Calculated properties

Interstitial H in cubic BAs (F-43m) (net spin 0 μB at charge +1 and 1 μB at charge 0) was studied in HISS, where its mass-weighted displacement ΔQ between the charge states (+1/0) equals 1.61 amu^½ Å and its largest displacement of an atom between the charge states (+1/0) equals 0.34 Å.

Within transition-state theory on r²SCAN+rVV10, the reaction Zn-O + CH3OH → Zn-OCH3 + H-O of one molecule with one Zn-O bond in vitreous InGaZnO4 (at one 1.99 Å bond picked as typical, with the attacked Zn bonded to 5 O, and the leaving O to 3 Zn and 1 Ga at angles of 101°, 105° and 132° to the bond) (remark: not checked against measurements; a learned potential made the glass; other bonds change too; the search is unsure in glasses with a metal; a higher saddle may lie on the way; no tunnelling or back reaction) is found to have a log10 of the rate constant in s⁻¹ (once the molecule is beside the bond, 400 °C) of 10.5, a log10 of the rate per bond in s⁻¹ (in equilibrium with the gas at 1 bar, 400 °C) of -25.2, a log10 of the rate constant in s⁻¹ (once the molecule is beside the bond, 900 °C) of 11.6 and a log10 of the rate per bond in s⁻¹ (in equilibrium with the gas at 1 bar, 900 °C) of -13.2.

Within collision-limit rate theory on r²SCAN-D4//ωB97X-D3(BJ), the gas-phase ligand exchange ZrH3F + SiH4 → ZrH4 + SiH3F (remark: not checked against measurements; no saddle was found, and the real rate may be far lower) is found to have a log10 of an upper bound on the rate constant in cm³ molecule⁻¹ s⁻¹ (100 °C, high-pressure limit) of -28.2, a log10 of an upper bound on the rate constant in cm³ molecule⁻¹ s⁻¹ (200 °C, high-pressure limit) of -24.2, a log10 of an upper bound on the rate constant in cm³ molecule⁻¹ s⁻¹ (300 °C, high-pressure limit) of -21.6 and a log10 of an upper bound on the rate constant in cm³ molecule⁻¹ s⁻¹ (400 °C, high-pressure limit) of -19.7.

Within DFT-r2SCAN, a native C interstitial complexed with H in an interstitial position (C_i–H_i) in 4H-carborundum (P63mc) (net spin 0 μB at charge +1 and 1 μB at charge 0) (remark: such barriers missed their lab check, and real ones can be far lower) is found to have a Marcus capture barrier (electron capture at charge +1) of 0.88 eV, a classical capture barrier from the configuration-coordinate curves (hole capture at charge 0) of 0.20 eV and a Marcus capture barrier (hole capture at charge 0) of 0.17 eV.

Within r²SCAN-D4/SMD//B3LYP-D4, the rupture of the Mo–N bond of MoO2(OH)-NHMoO2OH (a molecular model of the oxidised surface of molybdenum nitride) by the OH⁻ anion in water (3 further explicit waters, etchant at 1 mol/L, hydrolysis) (remark: this method missed its lab check; includes the metal's uptake of water; the metal may hold too few waters; forms with a further bridge, which can be much lower, were left out) is found to have a Gibbs energy of the reactant complex relative to the separated reactants (25 °C) of -93.1 kJ/mol, a Gibbs energy of the transition state relative to the separated reactants (Mo-N breaks, 25 °C) of -91.4 kJ/mol and a Gibbs energy of the product complex relative to the separated reactants (25 °C) of -165.9 kJ/mol.

Within r²SCAN on r²SCAN+rVV10 geometries, a C atom (bonded to 3 H and C; C-C 1.51 Å) of intact adsorbed acetylacetone (enol) on (2×1)-reconstructed bare diamond(100) surface with unbuckled dimers (coverage 0.99 per nm²) (remark: at best metastable, as a reacted form is lower) is found to have a Bader charge of C (ground state) of -0.02 e, a Bader charge of C (with the core hole, counting its charge) of -1.12 e and an adsorbate's gain of Bader electrons with the core hole (which overstates the charge transfer) of 0.30.

Within r²SCAN ΔSCF, Be on the Ga site complexed with Si on the In site (BeGa–SiIn) in CuAu-I ordered In0.5Ga0.5As (P-4m2) (In and Ga in alternate (001) planes (the real alloy is mostly random), charge 0, atom: Be with 4 As at 2.29 to 2.41 Å, part of the defect) (remark: such values missed their lab check, which had only other elements; one k-point can split like atoms by about 0.3 eV; functionals differ on Be's initial-state shifts) is found to have an initial-state part of the Be 1s shift (relative to Be on Ga's site at charge -1) of 0.31 eV and a final-state (screening) part of the Be 1s shift (relative to Be on Ga's site at charge -1) of 0.02 eV.

Within DFT-r2SCAN, an O atom (bonded to 1 In and 3 Zn; 2.89 Å from the defect) at an O vacancy (charge +2; the missing O was bonded to 4 Zn; nearest metals Zn at 1.9 Å, Zn at 2.2 Å, Zn at 2.5 Å, Zn at 2.5 Å and Zn at 3.3 Å) in amorphous indium zinc oxide with an atomic In:Zn ratio of 1:5 (remark: not checked against measurements; a learned potential made the glass; without the cell's charged background, about 0.2 eV higher per unit of positive charge; with the core hole its sign may differ) is found to have an initial-state O 1s binding-energy shift (relative to its element's mean in the defect-free film) of 0.73 eV and an initial-state O 1s binding-energy shift (relative to the same atom without the defect) of 1.05 eV.

Within HSE06 ΔSCF on r²SCAN+rVV10 geometries, a Cl atom (in Cl4Ta; bonded to Ta) of reacted TaCl5 (split into Cl4Ta (on Ga and O) and Cl (on Ga)) on bare β-Ga2O3 (010) surface (coverage 0.73 per nm²) (remark: its lab check passed, but had no case like this; the surface is metastable, as it has a lower form; other products may be lower) is found to have a core-level Cl 2p3/2 binding energy (from the vacuum level of the adsorbate-free surface, calibrated to one measured line) of 204.48 eV.

Within optB88-vdW//rev-vdW-DF2, NiCp(NO) adsorbed on Al-terminated NiAl(100) (remark: the same calculation in rev-vdW-DF2 missed its lab check; an adsorbate's ring lies on the surface, and has nearly left its metal) is found to have an adsorption energy (negative if bound) of -4.04 eV and a formation energy (against Ni(s), CH4(g), NH3(g), H2O(g) and H2(g)) of 5.09 eV.

Ru interstitial in a-TiSi2O6 (charge +2, mean over cells' lowest sites) was studied in DFT-r2SCAN (remark: a learned potential made the glass), where its Bader charge of Ru equals 1.30 e and its net spin moment equals 1 μB.

Within r²SCAN with half a core hole, an O atom (neighbours Ga at 1.84 Å (which has 4 O), In at 2.18 Å (6 O), In at 2.20 Å (5 O); 2.19 Å from the defect) at an O vacancy (charge +2; the missing O was bonded to 2 In and 1 Ga; nearest metals In at 2.0 Å, In at 2.1 Å, Ga at 2.4 Å, In at 2.9 Å and Ga at 3.4 Å) in amorphous indium gallium oxide with an atomic In:Ga ratio of 2:1 (1 eV broadening, energy scale calibrated to ZnO's measured peak) (remark: not checked against measurements; a learned potential made the glass; includes a lasting rearrangement of the glass) is found to have a peak cross-section of the O K-edge absorption (1st of 2 peaks) of 1.08 Mb and a peak cross-section of the O K-edge absorption (2nd of 2 peaks) of 0.98 Mb.

Within binary-encounter-Bethe (BEB) theory on G0W0 levels//ωB97X-D3(BJ), gaseous SiMe2(tBu) (name: (tert-butyl)dimethylsilicon) (remark: not checked against measurements) is found to have a total electron-impact ionization cross section at 50 eV of 21.5 Å², a total electron-impact ionization cross section at 70 eV of 22.4 Å², a total electron-impact ionization cross section at 100 eV of 21.3 Å², a total electron-impact ionization cross section at 200 eV of 16.5 Å², a total electron-impact ionization cross section at 500 eV of 9.43 Å² and a total electron-impact ionization cross section at 1000 eV of 5.66 Å².

Within B3LYP-D4/C-PCM, the SiF3-NHSiF3 cluster model of silicon nitride at the third transition state of Si–N cleavage by HF(aq) (3 further explicit waters, etchant at 1 mol/L, associative path; at this point: H transfer) is found to have a Si-N distance (bond to the leaving group) of 1.870 Å and a magnitude of the imaginary frequency of 561 cm-1.

Within BEEF-vdW on rev-vdW-DF2 geometries, an ordered monolayer of the carboxylic acid C13H23F3O2 (R-COOH → RCOO* + H*, R = 12,12,12-trifluorododecyl, H* on a surface anion) on bare GaN(10-10) (4.06 molecules per nm², 2 per cell) (remark: this kind of calculation missed its lab check; such changes were mostly too negative) is found to have a change in work function on coating (the step in the vacuum level, with no band bending) of 0.35 eV.

Within r²SCAN-D4//ωB97X-D3(BJ), the gas-phase oxidative addition WCp2 + HF → WHCp2F (remark: the same calculation in ωB97M-V missed its lab check on activation energies; strong spin-orbit coupling is left out) is found to have an activation enthalpy at 298 K (from separated reactants, triplet path) of 37.3 kJ/mol.